Within r²SCAN, Cu3Sc3SiSe8 in P-4 is found to have a lowest optical phonon frequency at Γ (imaginary shown as negative) of 38.33 cm⁻¹.